Simulation summary

Calculations on gaseous PtCl2(CO)2 (10 Pa in 100 Pa N2) with unimolecular rate theory on PBE0-D3(BJ) (remark: the same calculation in ωB97M-V missed its lab check on main-group rates) yield a lg(k_upper / s⁻¹) at 100 °C, one-step unimolecular decomposition, sum over channels of -7.8, a lg(k_upper / s⁻¹) at 200 °C, one-step unimolecular decomposition, sum over channels of -3.2, a lg(k_upper / s⁻¹) at 300 °C, one-step unimolecular decomposition, sum over channels of -0.3, a lg(k_upper / s⁻¹) at 400 °C, one-step unimolecular decomposition, sum over channels of 1.5 and a temperature giving an upper bound of 0.01 s⁻¹ on the total first-order rate constant for one-step unimolecular decomposition of 235 °C. With LAK on r2SCAN geometries, we obtain for an O atom (bonded to 2 In and 2 Zn; 3.18 Å from the defect) at interstitial H (charge +1; as a hydroxyl; nearest metals Ga at 2.3 Å, Zn at 2.6 Å, Zn at 2.8 Å, Ga at 3.3 Å and In at 3.5 Å) in low-density amorphous structure of InGaZnO4 at 5.24 grams per cubic centimetre (remark: such values missed their lab check; a learned potential made the glass) a ¹⁷O C_Q of -1.17 MHz. With transition-state theory on ωB97M-V//r2SCAN+rVV10, we obtain for the reaction HexSH → C6H13S* + H* (by S-H scission, opening one of the surface's Si-O bonds; HexSH = hexanethiol) on methylated a-SiO2 representing SiOCH, with surface densities of 2.8 nm⁻² for Si-CH3 and 1.4 nm⁻² for OH (1.45 nm² periodic slab, gas held at 10 Pa) (remark: r2SCAN+rVV10 missed its lab check on sticking probabilities; one patch of a glass that a learned potential made; the slab may have a lower form; with estimated vibrations) a log k (base 10, k in s⁻¹) for the surface reaction from the adsorbed state at 250 °C of -7.7. With ωB97X-D3(BJ), we obtain for gaseous GeCl3(OPh)⁺ (doublet, cation of: trichloro(phenoxy)germane) an E_ZPE of 2.718 eV. With scalar-relativistic MP2, we obtain for the W + Tl system (two neutral atoms in free space) (energies in the center-of-mass system, collision at zero impact parameter, lowest state found) (remark: not checked against measurements; lacks spin-orbit coupling, which matters here; less sure, as one determinant describes the pair poorly) a distance of closest approach r_0 at E = 1 eV of 2.195 Å, a distance of closest approach r_0 at E = 3 eV of 2.057 Å, a distance of closest approach r_0 at E = 10 eV of 1.828 Å and a distance of closest approach r_0 at E = 30 eV of 1.575 Å. With DD-PBE0 on HSE06 geometries, we obtain for a C vacancy defect in 4H-silicon carbide (4H polytype, charge +1, spin 1/2, on the quasi-cubic site of C, about Cs symmetry, nucleus: C with 4 Si at 1.85 to 1.90 Å, 1.85 Å from the atom with the most spin, mean of 2 alike) a carbon-13 contact hyperfine coupling of 21.7 MHz, a dipolar ¹³C hyperfine coupling constant T (A∥ = a_iso + 2T) of 3.20 MHz and a N↑ − N↓ in the atom's Voronoi cell of 0.034 electrons. With DFT-HSE06, we obtain for a Si dangling bond (backed by three Si, a centre of the Pb family) near the interface of Si(111)/SiO2 interface (1.1 Å into Si from interface 1, E_F = E_VBM(Si), H2 molecule reference) (remark: one site in one model; not checked against measurements) a ΔE_f (q = +1) from the H-terminated site of 0.95 eV, a ΔE_f (q = 0) from the H-terminated site of 1.10 eV and a ΔE_f (q = -1) from the H-terminated site of 2.17 eV. With ωB97X-D3(BJ), we obtain for the transition state of the gas-phase protolysis Ir(MeCp)(cod) + HCl → Ir(cod)Cl + MeCpH (singlet path; MeCpH: 1-methylcyclopentadiene, cod: 1,5-cyclooctadiene) a r(H–C) for the bond being formed of 1.18 Å and a Mayer bond order between the bond-forming H and C atoms of 0.71. Calculations on an In atom (with a share of the trapped electrons; neighbours O at 2.07, 2.10 and 2.30 Å; nearest metal In at 2.78 Å; 3.05 Å from the defect) at an O vacancy holding one H (charge -1; as H on metal; the missing O was bonded to 3 In and 1 Zn; nearest metals Zn at 1.9 Å, In at 2.2 Å, In at 2.6 Å, In at 3.1 Å and Zn at 3.7 Å) in amorphous phase of In-Ga-Zn-O with 1:1:2 cation stoichiometry with HSE06 on r2SCAN geometries (remark: such values missed their lab check, which had only other elements; a learned potential made the glass; metals trap two of the electrons, and in HSE06 such forms are almost never as stable as charge +1; includes a lasting rearrangement of the glass) yield a ¹¹⁵In nuclear quadrupole coupling constant (C_Q) of -487 MHz and an electric field gradient asymmetry parameter of 0.70. With rev-vdW-DF2//r2SCAN+rVV10, we obtain for the reaction HfCl4 → HfCl3* + Cl* at a full inhibitor layer of ethanol (bound by EtOH + OH* → C2H5O* + H2O; 5.9 per nm²), less one molecule per cell, on amorphous HfO2 with 6.7 OH per nm² (1.19 nm² cell) (remark: not checked against measurements; one patch of a glass that a learned potential made; the top may be a constrained point on the way into the layer) an E_TS relative to the separated reactants of -0.47 eV and a change in transition-state energy due to the inhibitor (inhibited − uninhibited, most favorable site on each) of 1.29 eV. With LAK on r2SCAN geometries, we obtain for an O atom (bonded to 3 In and 1 Zn at 2.12 to 2.32 Å) in non-crystalline In-Zn oxide of metal composition In:Zn = 1:1 (quenched structure 4, no defects) (remark: such values missed their lab check; a learned potential made the glass) a ¹⁷O C_Q of 2.79 MHz. With ωB97X-D3(BJ), we obtain for the gas-phase silylation Al(CH3)3 + SiH4 → Al(SiH3)(CH3)2 + CH4 a reaction entropy change ΔS at 298 K and a pressure of 1 bar of 13.9 J/(mol K) and a zero-point energy correction to the reaction enthalpy of 6.6 kJ/mol. Calculations on a lattice Si atom given an initial recoil energy in silicon (Si) [Fd-3m, cubic] (single 20.6 eV recoil along [0.72 1 0.27] in a 144-atom cell at 0 K, 4-fold Si coordination, launched 24° from the vector to a bonded neighbour, initial line of flight passing 1.0 Å from the Si atom 2.1 Å ahead) with r2SCAN molecular dynamics yield a distance of the primary knock-on atom (PKA) from its initial position at 3.82 fs of 0.45 Å, a distance of the primary knock-on atom (PKA) from its initial position at 4.81 fs of 0.56 Å, a distance of the primary knock-on atom (PKA) from its initial position at 8.03 fs of 0.89 Å, a distance of the primary knock-on atom (PKA) from its initial position at 12.13 fs of 1.19 Å, a distance of the primary knock-on atom (PKA) from its initial position at 16.86 fs of 1.46 Å and a distance of the primary knock-on atom (PKA) from its initial position at 24.34 fs of 1.84 Å. Calculations on the gas-phase dissociative electron attachment e⁻ + HfCp(NMe2) → HfCp + NMe2⁻ with r2SCAN-D4//ωB97X-D3(BJ) (remark: not checked against measurements) yield a thermochemical threshold at 0 K of 3.36 eV. With DFT-r2SCAN, we obtain for F_O in amorphous In-Ga-Zn-O (In:Ga:Zn = 4:1:1) (at an O site with original In–O bond lengths of 2.08, 2.12 and 2.13 Å) (remark: a learned potential made the glass; not checked against measurements; one site in one model) an energy of the oxygen vacancy filling reaction with half a molecule of F2 (defect charge 0 unfilled and +1 filled, Fermi level at the conduction band minimum, negative if favoured) of -4.94 eV and an energy of the oxygen vacancy filling reaction with half a molecule of F2 (defect charge +2 unfilled and +1 filled, Fermi level at the conduction band minimum, negative if favoured) of -4.09 eV. Calculations on [BOF2(OH)]²⁻ dissolved in water (tetrahedral, S = 0) with B3LYP-D4/C-PCM with no outer waters yield a B–F bond distance of 1.515 Å, a B–O(oxo) bond distance of 1.363 Å and a B–O distance to the hydroxido ligand of 1.492 Å.